Computed values

formula  symmetry  method  result
Zr₃IrCu₂  Cmmm  r2SCAN meta-GGA  shortest Zr–Cu distance 2.76 angstrom; shortest Zr–Ir distance 2.80 angstrom
CaV₅O₇  P2₁/m  r2SCAN+U  shortest V–O distance 1.93 angstrom; shortest Ca–O distance 2.29 angstrom
V₆Ga₂P  P6̄2m  r2SCAN meta-GGA  shortest V–P distance 2.33 angstrom; shortest V–Ga distance 2.57 angstrom
CsNaNpBr₆  P3̄1c  r2SCAN+rVV10  shortest Np–Br distance 2.77 angstrom; shortest Na–Br distance 2.92 angstrom; shortest Cs–Br distance 3.56 angstrom
MnRh₅  Amm2  r2SCAN meta-GGA  shortest Mn–Rh distance 2.66 angstrom; shortest Rh–Rh distance 2.66 angstrom
Tl4Dy3ErS8  R-3m  r2SCAN+rVV10  shortest Er–S distance 2.72 angstrom; shortest Dy–S distance 2.74 angstrom; shortest Tl–S distance 3.20 angstrom
Ca2AgRh3O8  R3m  r2SCAN meta-GGA  shortest Rh–O distance 1.99 angstrom; shortest Ca–O distance 2.19 angstrom; shortest Ag–O distance 2.25 angstrom
Cs₂KNbTe₄  I4̄2m  r2SCAN+rVV10  shortest Nb–Te distance 2.63 angstrom; shortest K–Te distance 3.43 angstrom; shortest Cs–Te distance 3.73 angstrom
Y₃Pd₈Ag  R3m  r2SCAN meta-GGA  shortest Pd–Pd distance 2.65 angstrom; shortest Y–Pd distance 2.98 angstrom; shortest Pd–Ag distance 3.04 angstrom
Li2Cr2PaO7  Cm  r2SCAN+U  shortest Cr–O distance 1.82 angstrom; shortest Li–O distance 1.93 angstrom; shortest Pa–O distance 2.01 angstrom
Cr₅O₈  C2/m  r2SCAN+U  shortest Cr–O distance 1.86 angstrom
Na3Ac2BiS6  C2/m  r2SCAN+rVV10  shortest Bi–S distance 2.85 angstrom; shortest Na–S distance 2.90 angstrom; shortest Ac–S distance 2.97 angstrom
Fe₃Ge₂  R3̄m  r2SCAN meta-GGA  shortest Fe–Fe distance 2.48 angstrom; shortest Fe–Ge distance 2.49 angstrom
LaMoBO6  P21/c  r2SCAN meta-GGA  shortest B–O distance 1.33 angstrom; shortest Mo–O distance 1.75 angstrom; shortest La–O distance 2.44 angstrom
C₁₅H₁₂ClN₅O  P2₁  r2SCAN+rVV10  shortest C–Cl distance 1.74 angstrom
CaAg₂In  Fm3̄m  r2SCAN meta-GGA  shortest Ag–In distance 3.03 angstrom; shortest Ca–Ag distance 3.03 angstrom
KNa₄SnSb₃  P2₁/c  r2SCAN+rVV10  shortest Sn–Sb distance 2.81 angstrom; shortest Na–Sb distance 3.10 angstrom; shortest K–Sb distance 3.43 angstrom
Sn₂OF₂  P4₂/nmc  r2SCAN meta-GGA  shortest Sn–O distance 2.11 angstrom; shortest Sn–F distance 2.38 angstrom
A15 Zr3Sn  Pm-3n  r2SCAN meta-GGA  shortest Zr–Zr distance 2.82 angstrom; shortest Zr–Sn distance 3.15 angstrom
SnSbSe2  P21/m  r2SCAN+rVV10  shortest Sb–Se distance 2.58 angstrom; shortest Sn–Se distance 2.73 angstrom
LaMg3In2  Immm  r2SCAN meta-GGA  shortest In–In distance 2.79 angstrom; shortest Mg–In distance 2.84 angstrom; shortest La–In distance 3.41 angstrom
SrCaTiO₄  I4mm  r2SCAN meta-GGA  shortest Ti–O distance 1.92 angstrom; shortest Ca–O distance 2.33 angstrom; shortest Sr–O distance 2.38 angstrom
BaNi₂SbAs  P4/nmm  r2SCAN meta-GGA  shortest Ni–As distance 2.44 angstrom; shortest Ni–Sb distance 2.57 angstrom; shortest Ba–As distance 3.32 angstrom
GdTa₃O₉  P1̄  r2SCAN meta-GGA  shortest Ta–O distance 1.88 angstrom; shortest Gd–O distance 2.31 angstrom
CsK₂LaV₂O₈  P2₁/m  r2SCAN meta-GGA  shortest V–O distance 1.68 angstrom; shortest La–O distance 2.42 angstrom; shortest K–O distance 2.76 angstrom; shortest Cs–O distance 2.81 angstrom
Sm₃Ru₂Ge₂  Pbcm  r2SCAN meta-GGA  shortest Ru–Ge distance 2.53 angstrom; shortest Sm–Ru distance 2.86 angstrom
GdFeO3  Pnma  r2SCAN+U  shortest Fe–O distance 2.01 angstrom; shortest Gd–O distance 2.28 angstrom
Mg₃Pt₄Ga  I4/mmm  r2SCAN meta-GGA  shortest Mg–Pt distance 2.68 angstrom; shortest Pt–Ga distance 2.68 angstrom
ponomarevite (K₄Cu₄OCl₁₀)  -  r2SCAN+U  shortest Cu–O distance 1.92 angstrom; shortest Cu–Cl distance 2.25 angstrom; shortest K–Cl distance 3.06 angstrom
Ce₂Sm₂C₂Br₂Cl₃  C2/m  r2SCAN+rVV10  shortest C–C distance 1.40 angstrom; shortest Sm–C distance 2.22 angstrom; shortest Ce–C distance 2.64 angstrom; shortest Sm–Cl distance 2.77 angstrom; shortest Ce–Cl distance 2.97 angstrom; shortest Sm–Br distance 2.97 angstrom
rocksalt germanium monosulfide  Fm3̄m  r2SCAN meta-GGA  shortest Ge–S distance 2.70 angstrom
Rb₂SrUTe₄  P2/m  r2SCAN+rVV10  shortest U–Te distance 3.04 angstrom; shortest Sr–Te distance 3.30 angstrom; shortest Rb–Te distance 3.56 angstrom